First-principles data

r²SCAN gives hexagonal NbSc2B6 [P6/mmm] a density of states within about 0.2 eV of the Fermi level of 0.170 states/eV per atom, a shear modulus (Hill average) of 236.9 GPa, a Young's modulus (Hill average) of 529.4 GPa, an elastic constant C11 of 584.8 GPa, an elastic constant C12 of 45.39 GPa and an elastic constant C13 of 100.5 GPa.
DFT-LDA predicts that monoclinic NiCaBa [P21/m] has a volume of 31.0 Å³/atom.
rVV10 gives rhombohedral ZrNbCN [R3m] a density of states within about 0.2 eV of the Fermi level of 0.355 states/eV per atom and a mean Fermi velocity of 6.301 10⁵ m/s.
WC predicts that triclinic AlGaMgSeSTe2 [P1] has a calculated smallest direct gap of 1.831 eV.
HSE predicts that SnSi2CGe2 [I-4m2] has a volume of 19.0 Å³/atom.
GGA-PBEsol gives tetragonal Ag4LiH5 [I4/m] (at the lattice parameters of LiAg4F5) a density of states within about 0.2 eV of the Fermi level of 0.057 states/eV per atom.
HSE predicts that tetragonal Pd4W [I4/m] has a density of states within about 0.4 eV of the Fermi level of 0.501 states/eV per atom.
GGA-PBEsol gives MnVCo6Si4 [C2/m] a volume of 10.8 Å³/atom.
optB88-vdW gives In2ZrF6 [P-3m1] (-3.6% biaxial strain in the (0001) plane) a volume of 16.8 Å³/atom.
HSE predicts that hexagonal ZrS2 [P63mc] has a calculated smallest direct gap of 2.422 eV.
SevenNet-0 (machine-learned potential) gives hexagonal InAu5 [P-62m] (remark: doubtful: it relaxed to a cell whose proportions differ from the given one's by over 8%) a bulk modulus of 115 GPa.
SCAN gives Ti3AlC [Pm-3m] (+1.5% uniaxial strain along [110]) a calculated band gap of 0.00 eV.